Computed values

Task: estimate the HSE06 ΔSCF on r2SCAN geometries result for substitutional Ti on the Zn site (TiZn) in zinc(II) selenide (charge +2, atom: Se with 1 Ti at 2.42 Å and 3 Zn at 2.57 to 2.58 Å, 2.4 Å from the defect) (remark: such values missed their lab check, which had only other elements).
Answer: Se 3d BE shift vs. pristine crystal 1.05 eV